Calculated properties

[DFT (LDA)] CuGaSe2 (space group Ibam, No. 72) (remark: doubtful: it includes the strain energy of another functional's geometry): formation enthalpy = -0.3 eV per atom [observed: CuGaSe2 (I-42d): formation enthalpy -316.6 kJ/mol]
[PET-OMat-S (machine-learned potential)] Ca3NbN3 (space group Cmcm, No. 63): formation enthalpy = -1.0 eV per atom